Computed values

Formula	Case	Theory	Remark	Result
GaN(0001), with three Cl for every four top Ga atoms	etch step *GaCl2 + HF(g) → *GaCl2-F + H (on 1 N) (HF splitting its H-F bond), 1.05 nm² supercell	HSE06-D3(BJ)//r2SCAN+rVV10	not checked against measurements; the polar slab has an unscreened field	adsorption energy E_ads prior to reaction, with negative values for exothermic adsorption -0.39 eV
GaAs(110) surface without adsorbates	reaction PH3(g) → PH2* + H* (dissociative adsorption; PH2 goes to the Ga atom and H to the As atom) at two bonded surface atoms (bare Ga and bare As), 1.35 nm² supercell	HSE06-D3(BJ)//r2SCAN+rVV10	not checked against measurements	E_ads of the unreacted molecule (negative = bound) -0.96 eV; reaction energy with the separated reactants as the zero of energy, to the product -0.71 eV
H-terminated Si(110) (one H per surface Si atom)	etch step (*Si)(*SiH)SiCl2 + HCl(g) → (*SiH)SiCl3 + *SiH (HCl breaking the Si-Si back bond; once the site has reacted with 1 HCl), cell area 1.25 nm²	HSE06-D3(BJ)//r2SCAN+rVV10	not checked against measurements	adsorption energy ΔE_ads of the unreacted species (more negative = more strongly bound) -0.26 eV; product energy minus the sum of the isolated reactant energies -1.78 eV
a-InGaZnO₄ with 6.9 OH/nm²	reaction O-SiH2(NEt2)* + H2O → O-SiH2(OH)* + HNEt2 (co-reactant's ligand exchange; following O-H* + SiH2(NEt2)2 → O-SiH2(NEt2)* + HNEt2; the grafted Si is bonded to one O of the surface), 1.16 nm² supercell	RPBE//r2SCAN+rVV10	not checked against measurements; one patch of a glass that a learned potential made	E_ads of the unreacted molecule (negative = bound) -0.32 eV; overall reaction energy, from separated reactants to separated products -0.95 eV; best-site reaction energy including product desorption, from separated reactants to separated products (best of the sites found) -0.85 eV; reaction energy ΔE, separated reactants → adsorbed products (before desorption) -0.69 eV; desorption energy of the gas-phase product -0.26 eV
clean Si₀.₅Ge₀.₅(001)-(2×1), coherently strained to the Si lattice constant (−2.0%)	reaction SiH3CH3(g) → SiH2CH3* + H* (dissociative adsorption) at the two atoms of one dimer (bare Si and bare Si), 2.36 nm² supercell	RPBE//r2SCAN+rVV10	not checked against measurements; one random arrangement of the alloy	E_ads of the unreacted molecule (negative = bound) 0.03 eV; reaction energy with the separated reactants as the zero of energy, to the product -1.48 eV
hydroxylated (1̄11) surface of monoclinic ZrO₂, bearing 4.5 bridging OH groups per square nanometre	reaction O-H* + TiCl4 → O-TiCl3* + HCl (first ligand exchange), 1.33 nm² supercell	HSE06-D3(BJ)//r2SCAN+rVV10	not checked against measurements	E_ads of the unreacted molecule (negative = bound) -3.32 eV; overall reaction energy, from separated reactants to separated products -2.42 eV; reaction energy ΔE, separated reactants → adsorbed products (before desorption) -2.91 eV; desorption energy of the gas-phase product 0.48 eV
bare Ru(0001)	reaction BCl3 → BCl2* + Cl* (dissociative adsorption), 1.01 nm² cell	RPBE//r2SCAN+rVV10	not checked against measurements	E_ads of the unreacted molecule (negative = bound) -0.23 eV; reaction energy with the separated reactants as the zero of energy, to the product -1.01 eV
amorphous SiO2 with 4.1 OH per nm²	reaction O-H* + SiMe(OMe)3 → O-SiMe(OMe)2* + MeOH (first ligand exchange), 1.45 nm² cell	HSE06-D3(BJ)//r2SCAN+rVV10	not checked against measurements; one patch of a glass that a learned potential made	binding energy of the reactant to the surface (negative if bound) -1.32 eV; energy of the separated products relative to the separated reactants -0.90 eV; final-state energy with the by-product desorbed, referenced to the isolated reactants (best site found) -1.01 eV; ΔE (separated reactants → adsorbed products, before desorption) -1.27 eV; E_des of the gas-phase product 0.36 eV
bare AlN(0001̄)-2×2 surface with Al adatoms	reaction H2O(g) → OH* + H* (dissociative adsorption; OH goes to the Al adatom and H to the N rest atom) at an adatom and the nearest rest atom (bare Al and bare N), 1.00 nm² supercell	rev-vdW-DF2//r2SCAN+rVV10	not checked against measurements	E_ads of the unreacted molecule (negative = bound) -1.31 eV; reaction energy with the separated reactants as the zero of energy, to the product -3.54 eV
H-precovered Si(001)-(2×1), reaction site excepted, with one C atom as the nearest non-bonded top-layer neighbour of like type	reaction Si2H6(g) → SiH3* + SiH3* (dissociative adsorption) at the two atoms of one dimer (bare Si and bare Si), 2.36 nm² supercell	HSE06-D3(BJ)//r2SCAN+rVV10	not checked against measurements	E_ads of the unreacted molecule (negative = bound) -0.61 eV; reaction energy with the separated reactants as the zero of energy, to the product -2.82 eV
β-Si3N4(0001) with 6.0 NH2 and 6.0 NH per nm²	reaction Hf-N-H* + SiH2I2 → Hf-N-SiH2I* + HI (next cycle's ligand exchange; following N-H* + HfCl4 → N-HfCl3* + HCl and then N-HfCl3* + NH3 → N-HfCl2(NH2)* + HCl and then N-HfCl2(NH2)* + NH3 → N-HfCl(NH2)2* + HCl and then N-HfCl(NH2)2* + NH3 → N-Hf(NH2)3* + HCl; the grafted Hf is bonded to one N and two NH2 of the surface), 1.50 nm² cell	HSE06-D3(BJ)//r2SCAN+rVV10	not checked against measurements	E_ads of the unreacted molecule (negative = bound) -2.20 eV; overall reaction energy, from separated reactants to separated products -0.46 eV; reaction energy ΔE, separated reactants → adsorbed products (before desorption) -2.57 eV; desorption energy of the gas-phase product 2.11 eV
hydroxyl-covered α-Al₂O₃(0001) surface bearing 15.3 bridging OH groups nm⁻²	reaction O-H* + SiMe3(NHSiMe3) → O-SiMe3* + SiMe3(NH2) (first ligand exchange), 1.37 nm² supercell	rev-vdW-DF2//r2SCAN+rVV10	not checked against measurements	E_ads of the unreacted molecule (negative = bound) -0.69 eV; overall reaction energy, from separated reactants to separated products -0.19 eV; best-site reaction energy including product desorption, from separated reactants to separated products (best of the sites found) -0.32 eV; reaction energy ΔE, separated reactants → adsorbed products (before desorption) -0.86 eV; desorption energy of the gas-phase product 0.67 eV